Calculations on a fluorine–yttrium defect pair (F$_{O}$–Y$_{Hf}$) in o-hafnium oxide (Pca2$_1$, no. 29) (q = -1, S = 1/2, 3-fold coordinated O site with a mean Hf–O distance of 2.10 Å, approximate C1 symmetry) with HSE06 (remark: this charge is never the stable one; the electron may be partly the host's own) yield a net spin on all the F atoms of 0.01 electrons, a net spin on all the Hf atoms of 0.63 electrons, a net spin on all the O atoms of 0.36 electrons and a net spin on all the Y atoms of 0.00 electrons. With HSE06 ΔSCF, we obtain for an O atom (bonded to 1 H at 0.98 Å and 2 Al at 1.80 to 1.81 Å; bonded to the added H; 0.5 Å into the amorphous SiO2 from the interface) at interstitial H (charge +1; 1.5 Å into the amorphous SiO2 from the interface) in a stack of amorphous Al2O3 on amorphous SiO2 (remark: atoms' shifts narrowly missed their lab check; one small model of the interface; includes a wider rearrangement of the stack) a core-level O 1s binding-energy shift (relative to the same atom without the defect) of 1.89 eV.